Simulation summary

formula	space group	case	functional	result
ordered Si₀.₅Ge₀.₅	Pmm2	ε_biax = +2.4% in the (001) plane	PET-OMat-S (machine-learned potential)	lowest q = 0 optical phonon frequency ν_opt (minus sign if imaginary) 97.86 cm^-1
LaYCo4Au4As4	Pm	+1% uniaxial strain along [100]	DFT (PBEsol)	calculated band gap 0.00 eV
GaSb	P4/mmm	pressure: 3 GPa	PET-OMAD-S (machine-learned potential)	lowest q = 0 optical phonon frequency ν_opt (minus sign if imaginary) 65.59 cm^-1
AlAuGaP₃	P3m1	-	HSE03	calculated band gap 0.00 eV